Simulation summary

When tetragonal AgGaSnSe₄ in I4̄ is calculated with phonons at Γ and the response to a field (r2SCAN+rVV10), the εs (AMSET input) is 10.5 and the effective energy of the polar optical phonons is 21 meV. When Mg2Cd3TeS4 in Cmc21 (temperature: 900, bands: hse06, carriers: electrons, doping: 19) is calculated with phonons at Γ and the response to a field (r2SCAN), the εs (AMSET input) is 8.5 and the effective energy of the polar optical phonons is 34 meV. When hexagonal scandium oxysulfide in P6₃/mmc is calculated with phonons at Γ and the response to a field (r2SCAN+rVV10), the εs (AMSET input) is 16.2 and the effective energy of the polar optical phonons is 69 meV. When monoclinic Li₂SnSe₃ in Cc is calculated with phonons at Γ and the response to a field (r2SCAN+rVV10), the εs (AMSET input) is 8.0 and the effective energy of the polar optical phonons is 28 meV. When BiSb3S6 in P21/m is calculated with phonons at Γ and the response to a field (r2SCAN+rVV10), the εs (AMSET input) is 95.1 and the effective energy of the polar optical phonons is 25 meV. When Ag2MgGeSe4 in I-4 is calculated with phonons at Γ and the response to a field (r2SCAN), the εs (AMSET input) is 9.7 and the effective energy of the polar optical phonons is 21 meV. We ran phonons at Γ and the response to a field (r2SCAN) on tetragonal Ag₂ZnSnTe₄ in I4̄ and found that its εs (AMSET input) is 13.5 and its effective energy of the polar optical phonons is 19 meV. When MgHgTe2 in I-42d (temperature: 600, bands: hse06, carriers: electrons, doping: 19) is calculated with phonons at Γ and the response to a field (r2SCAN), the εs (AMSET input) is 13.3 and the effective energy of the polar optical phonons is 13 meV. When rhombohedral ordered CdTe₀.₅Se₀.₅ in R3m is calculated with phonons at Γ and the response to a field (r2SCAN+rVV10), the εs (AMSET input) is 10.5 and the effective energy of the polar optical phonons is 23 meV. We ran phonons at Γ and the response to a field (r2SCAN+rVV10) on PbSiO3 in R-3 and found that its εs (AMSET input) is 8.7 and its effective energy of the polar optical phonons is 68 meV. When Ca2AsBr in R-3m (temperature: 900, bands: hse06, carriers: holes, doping: 19) is calculated with phonons at Γ and the response to a field (r2SCAN+rVV10), the εs (AMSET input) is 11.9 and the effective energy of the polar optical phonons is 25 meV. When monoclinic ordered AuTe₀.₅S₀.₅ in Cm is calculated with phonons at Γ and the response to a field (r2SCAN), the εs (AMSET input) is 13.4 and the effective energy of the polar optical phonons is 23 meV. We ran phonons at Γ and the response to a field (r2SCAN+rVV10) on monoclinic silicon disulfide in P2₁/c and found that its εs (AMSET input) is 5.7 and its effective energy of the polar optical phonons is 58 meV. We ran phonons at Γ and the response to a field (r2SCAN) on MgGeAs2 in I-42d (temperature: 900, bands: hse06, carriers: electrons, doping: 19) and found that its εs (AMSET input) is 12.1 and its effective energy of the polar optical phonons is 37 meV. We ran phonons at Γ and the response to a field (r2SCAN) on orthorhombic sodium germanate in Cmc2₁ and found that its εs (AMSET input) is 5.7 and its effective energy of the polar optical phonons is 59 meV. When Rb5AgI4 in I4/mmm is calculated with phonons at Γ and the response to a field (r2SCAN+rVV10), the εs (AMSET input) is 5.1 and the effective energy of the polar optical phonons is 12 meV.